DFT results

With PBEsol ΔSCF on r²SCAN geometries, we obtain for an Al atom (bonded to 1 F at 1.95 Å and 8 Ti at 2.72 to 3.19 Å; bonded to the added F; in the electrode's outer plane) at F on O's site (1.8 Å into the amorphous HfO2 from the electrode's outer plane) in a stack of Ti3AlC(001)/a-HfO2/Ti3AlC(001) stack (remark: atoms' shifts narrowly missed their lab check; one small model of the interface; the stack's own moments are left out) an Al 2p core-electron binding energy (CEBE) from the Fermi level, with one-line calibration to experiment of 73.23 eV.
With DFT (PBEsol), we obtain for the band of the umbrella of SiH3 bonded to Si (one mode per cell) at the reacting site after the step Si2H6(g) → Si2H5* + H* (at two neighbouring top atoms (bare Si and bare Si)) on otherwise H-covered Si(111) (1.2 nm² cell) (remark: the product may have lower forms) a harm. freq. of 813 cm^-1.
Calculations on a complex of a C dopant on an O site and an Al dopant on a Zr site in monoclinic ZrO2 (#14) (ground-state configuration in each charge state) with HSE06 hybrid DFT (remark: not checked against measurements) yield a formation energy change ΔE_form at the VBM for defect charge +1 and a -1.5% hydrostatic change in cell volume of -11 meV, a formation energy change ΔE_form at the VBM for defect charge +1 and a +1.5% hydrostatic change in cell volume of 3 meV, a change in defect formation energy at -2% biaxial strain in the (001) plane for charge state +1, with the Fermi level at the VBM of 112 meV, a change in defect formation energy at +2% biaxial strain in the (001) plane for charge state +1, with the Fermi level at the VBM of -222 meV, a formation energy relative to the unstrained crystal at -1% strain under [100] uniaxial stress, charge +1, Fermi energy at the valence band edge of 79 meV and a formation energy relative to the unstrained crystal at +1% strain under [100] uniaxial stress, charge +1, Fermi energy at the valence band edge of -82 meV.
Calculations on Ga on Mg's site next to interstitial H in MgO (Fm-3m) (charge 0, atom: O with 1 Ga at 1.93 Å and 5 Mg at 2.14 to 2.20 Å, 1.9 Å from the defect) with HSE06 ΔSCF on r²SCAN geometries (remark: such values missed their lab check) yield a binding-energy shift of the O 1s photoemission peak from its position in the defect-free material of 0.73 eV.
With DD-r²SCAN, we obtain for a complex of a substitutional S impurity and a substitutional S impurity in cubic diamond (C) (ground-state configuration in each charge state) a (+/0) defect level above the top of the valence band of 3.33 eV, a rate of change with pressure of ET − EV for the (+1/0) level of 1 meV/GPa and a d(EC − ET)/dp, +1/0 level of 4 meV/GPa.
With HSE06 on r²SCAN geometries, we obtain for an In atom (neighbours O at 2.15, 2.15, 2.18, 2.18 and 2.39 Å; H at 1.96 Å; nearest metal Zn at 2.87 Å; 1.96 Å from the defect) at an O vacancy holding one H (charge 0; as H on metal; the missing O was bonded to 4 In; nearest metals In at 1.8 Å, In at 2.4 Å, In at 2.7 Å, In at 2.7 Å and Zn at 3.4 Å) in a-InZnO (In:Zn = 5:1) (remark: not checked against measurements; a learned potential made the glass; it may ionize in a larger cell; this method's Ga and In couplings were 30 to 70% too small in two measured radicals; the isotropic part lacks core polarization; this form is never the stable one in HSE06) an isotropic hyperfine constant A_iso of ¹¹⁵In of 58.4 MHz, a smallest-magnitude principal value of the ¹¹⁵In hyperfine tensor of 51.9 MHz, a ¹¹⁵In HFCC (intermediate-magnitude principal component) of 52.8 MHz and an A_max(¹¹⁵In) (hyperfine principal value of largest magnitude) of 70.6 MHz.
Calculations on a complex of a Li interstitial defect and a Sn dopant on a Hf site in monoclinic HfO2 (ground-state configuration in each charge state) with HSE06 hybrid DFT (remark: not checked against measurements) yield a formation energy change ΔE_form at the VBM for defect charge +1 and a -1.5% hydrostatic change in cell volume of 58 meV, a formation energy change ΔE_form at the VBM for defect charge +1 and a +1.5% hydrostatic change in cell volume of -85 meV, a change in defect formation energy at -2% biaxial strain in the (001) plane for charge state +1, with the Fermi level at the VBM of -85 meV, a change in defect formation energy at +2% biaxial strain in the (001) plane for charge state +1, with the Fermi level at the VBM of -15 meV, a formation energy relative to the unstrained crystal at -1% strain under [100] uniaxial stress, charge +1, Fermi energy at the valence band edge of 3 meV and a formation energy relative to the unstrained crystal at +1% strain under [100] uniaxial stress, charge +1, Fermi energy at the valence band edge of -4 meV.
Calculations on a complex of a F dopant on an O site and a Be dopant on a Ga site in β-Ga2O3 (0 charge state, on the gallium site coordinated by 4 O at 1.84 to 1.87 Å and the oxygen site coordinated by 3 Ga at 1.84 to 1.94 Å) with r2SCAN meta-GGA (remark: such values missed their lab check) yield an O 1s binding-energy shift from the defect-free crystal in the initial-state approximation (average of 2 atoms 2.0 Å from the defect center) of -0.45 eV, an initial-state shift in O 1s core-electron binding energy (ΔCEBE) from its perfect-crystal value, for a single atom 2.2 Å from the defect center of -0.50 eV, an O 1s binding-energy shift from the defect-free crystal in the initial-state approximation (average of 2 atoms 3.1 Å from the defect center) of 0.10 eV, an O 1s binding-energy shift from the defect-free crystal in the initial-state approximation (average of 2 atoms 3.2 Å from the defect center) of 0.01 eV, an initial-state shift in O 1s core-electron binding energy (ΔCEBE) from its perfect-crystal value, for a single atom 3.7 Å from the defect center of 0.22 eV and an O 1s binding-energy shift from the defect-free crystal in the initial-state approximation (average of 2 atoms 3.8 Å from the defect center) of 0.11 eV.
Calculations on gaseous TiCl3(hfac)⁺ (doublet, cation of: trichloro(hexafluoroacetylacetonato)titanium) with ωB97X-D3(BJ) yield a smallest angle between Ti–Cl and Ti–O bonds at the same Ti atom of 91 °, a maximum Cl-Ti-O angle of 142 ° and an O-Ti-O bond angle of 85 °.
With r²SCAN on HSE06 geometries, we obtain for a Cr dopant on a Sn site in rutile SnO2 (charge +2, S = 1, approximately C2v symmetry) a spin population summed over all Cr atoms of 1.14 electrons, a spin population summed over all O atoms of 0.84 electrons and a spin population summed over all Sn atoms of 0.02 electrons.
Calculations on the band of the Si-O stretch of O bonded to Hf and Si (mixed with the Hf-O stretch of O bonded to Hf and Si; one mode per cell) at the reacting site after the step O-Hf(C5H5)(NMe2)(OH)* + H2O → O-Hf(C5H5)(OH)2* + HNMe2 (earlier: HfCp(NMe2)3 binds at O-H and loses NMe2 as HNMe2, then H2O replaces the grafted group's NMe2 with OH, releasing HNMe2) on α-cristobalite SiO2(101) with 4.9 single silanols per nm² (1.6 nm² cell) with r²SCAN+rVV10 (remark: not checked against measurements; the product may have lower forms) yield an absolute IR intensity A per cell (E-field perpendicular to the surface) of 270 km/mol.
With PBE0-D3(BJ)//ωB97X-D3(BJ), we obtain for the gas-phase protolysis MoHCp(CO)3 + HCl → MoCpCl(CO)3 + H2 (remark: the same calculation in ωB97M-V missed its lab check on transition metals' reaction enthalpies) a reaction enthalpy ΔHr (298 K) of -16.8 kJ mol⁻¹.
Calculations on a freestanding Hf0.5Zr0.5O2 membrane with (110) faces and 6 cation layers, derived from the tetragonal P42/nmc polymorph (indexed using lattice parameters 3.6, 3.6 and 5.2 Å, Hf planes alternating with Zr planes, 1 additional peroxidic O per 26 Å² on each of the two surfaces) with r²SCAN+rVV10 (remark: not checked against measurements; the bare film is only metastable; it may have no barrier to the lower form; only metastable) yield a reaction energy per O added to the bare film as a peroxide from O2 (negative if favourable) of -0.253 eV and an IP − IP_bare (each from the bulk valence band edge and averaged over both faces) of -0.21 eV.
With r2SCAN meta-GGA, we obtain for a Ga atom (bonded to 4 O; 3.39 Å from the defect) at an O vacancy holding one H (charge -1; as H on metal; the missing O was bonded to 2 In and 1 Ga; nearest metals In at 1.9 Å, In at 2.1 Å, Ga at 2.4 Å, Ga at 3.3 Å and Ga at 3.4 Å) in In-Ga-Zn oxide (amorphous, 3:2:1 metal atomic ratio) (remark: not checked against measurements; a learned potential made the glass; it may ionize in a larger cell; metals trap two of the electrons, and in HSE06 such forms are almost never as stable as charge +1; without the cell's charged background, about 0.2 eV higher per unit of positive charge; with the core hole its sign may differ) an initial-state Ga 1s core-level binding energy shift relative to the Ga average in the defect-free film of -0.14 eV and a Ga 1s binding energy shift without final-state effects, relative to the same atom in the absence of the defect of -0.05 eV.
Calculations on Zr_i in amorphous Ni60Nb40 (geometry-optimized from the largest cavities, site average) with PBEsol on r²SCAN geometries (remark: the same calculation in r2SCAN missed its lab check; a learned potential made the glass; other atoms move most in some hops; single hops understate the barrier to diffusion) yield a smallest single-jump activation barrier of 1.56 eV.
Calculations on the band of the skeletal bend at N bonded to two C and two Ru (mixed with the rock of CH3 bonded to N; symmetric Ru-N stretch of N bonded to two C and two Ru; the higher in wavenumber of 2 such; one mode per cell) at the reacting site after the step SiMe3* → SiMe2* + Me* (earlier: SiMe3(NMe2) dissociates at its bond to NMe2) on bare Ru(0001) surface (cell area 1.0 nm²) with DFT (PBEsol) (remark: not checked against measurements; the product may have lower forms) yield an absolute IR intensity A per cell (E-field perpendicular to the surface) of 0.1 km/mol.